Calculated properties

InGaZnO4 quenched into the amorphous state at 270 K ps⁻¹, In atom (bonded to 5 O at 2.04 to 2.34 Å), defect-free, quenched sample 5 / r2SCAN with semicore states (remark: such values missed their lab check, which had only other elements; a learned potential made the glass; the sign means little, as η is near 1) / C_Q(¹¹⁵In) -313 MHz